{"compound": "orthorhombic FrSm₂CuS₄", "space_group": "#63", "method": "r²SCAN+rVV10 shifted to the HSE06 gap", "remark": "4f levels left out", "computed absorption onset relative to the band gap [eV]": 1.37, "energy at which direct absorption first reaches 10 per micrometre [eV]": 3.40, "direct absorption coefficient at 589 nm [per μm]": 0.64, "photovoltaic efficiency limit of a 0.5 μm film from direct optical transitions [%]": 11.5}